Computed values

- transition state of the gas-phase silylation Cu(iPr-amd) + SiHCl3 → Cu(SiCl3) + HiPr-amd, singlet path; HiPr-amd: N,N'-diisopropylacetamidine, iPr-amd: N,N'-diisopropylacetamidinate: ωB97X-D3(BJ) breaking Cu–N bond length 1.88 Å, Cu-N Mayer bond order (breaking bond) 0.73, breaking H–Si bond length 1.64 Å, H-Si Mayer bond order (breaking bond) 0.79, forming Cu–Si bond length 2.64 Å, forming-bond Cu-Si Mayer BO 0.16
- the reactant complex of the gas-phase silylation Cu(iPr-amd) + Si2Cl6 → Cu(SiCl3) + SiCl3N(C(CH3)(NCH(CH3)2))(CH(CH3)2), singlet; iPr-amd: N,N'-diisopropylacetamidinate: ωB97X-D3(BJ) Cu–N distance (bond broken in the reaction) 1.95 Å, Cu–N Mayer BO (bond cleaved in the reaction) 0.54, length of the Si-Si bond cleaved in the reaction 2.41 Å, Mayer bond index of the scissile Si–Si bond 0.86, Cu–Si distance (bond formed in the reaction) 2.98 Å, Cu-Si Mayer bond order (bond formed by the reaction) 0.05